Simulation summary

Task: estimate the DFT-LDA result for LiYTe2 (I41/amd).
Answer: calculated smallest direct gap 0.655 eV

Q: What does r2SCAN meta-GGA give for monoclinic SnCaKRbO4 (P2/m) ((001)-plane biaxial strain: +3%)?
A: The calculated smallest direct gap is 2.571 eV.

Q: What does PET-OMAD-S (machine-learned potential) give for rhombohedral lead hafnium oxide (R3c)?
A: The elastic constant C44 is 56.78 GPa, the Poisson's ratio (Hill average) is 0.285, the longitudinal speed of sound in a polycrystal is 4.424 km/s, the transverse speed of sound in a polycrystal is 2.428 km/s and the elastic Debye temperature is 335.2 K.

Q: What does r2SCAN meta-GGA give for monoclinic PdRb2AsP (P21/m) ((001)-plane biaxial strain: -1.2%)?
A: The lattice constant a is 6.607 Å, the lattice constant b is 6.044 Å, the lattice constant c is 8.059 Å, the density is 4.297 g/cm³, the mean distance to the nearest neighbour is 2.778 Å and the shortest distance from P to its first shell of neighbours is 2.289 Å.

Task: estimate the r2SCAN meta-GGA result for trigonal CuCo2Nb3 (P-3m1).
Answer: density of states within about 0.2 eV of the Fermi level 0.811 states/eV per atom

Task: estimate the RS-DDH result for LuGaAl2O6 (R3m).
Answer: calculated band gap 5.61 eV

Task: estimate the r2SCAN meta-GGA result for CuNbO3 (C2/m) (+0.8% biaxial strain in the (001) plane).
Answer: lowest optical phonon at the zone centre (negative if imaginary) 36.34 cm⁻¹

Q: What does DFT (PBEsol) give for orthorhombic Al9Nb2Ta (Fmmm)?
A: The bulk modulus is 136 GPa.

Task: estimate the HSE06 hybrid DFT result for monoclinic Pb3HgS2Te2 (Cm).
Answer: electron effective mass 0.18 m_e

Task: estimate the r2SCAN+rVV10 result for tetragonal InCuNi2 (P4/mmm) (in the Pd2CuIn lattice).
Answer: magnetic moment 0.00 μB/atom

Q: What does r2SCAN meta-GGA give for TiTaSb (I4/mmm)?
A: The calculated band gap is 0.00 eV.

Task: estimate the HSE06 hybrid DFT result for monoclinic ordered Si0.5Sn0.5 (Cm) (at a pressure of 6 GPa) (remark: doubtful).
Answer: calculated smallest direct gap 0.428 eV

Q: What does DFT-LDA give for tetragonal AlRhPd2 (P4/mmm)?
A: The density of states within about 0.2 eV of the Fermi level is 0.942 states/eV per atom and the mean Fermi velocity is 3.763 10⁵ m/s.

Task: estimate the DFT (PBEsol) result for AlGa3TiO8 (Cm) (at 15 GPa).
Answer: volume 9.8 Å³/atom

Task: estimate the DFT-LDA result for tetragonal GaMn2Ta (P4/mmm).
Answer: calculated band gap 0.00 eV

Q: What does TPSS give for rhombohedral YCuTe2 (R3m)?
A: The calculated smallest direct gap is 0.594 eV.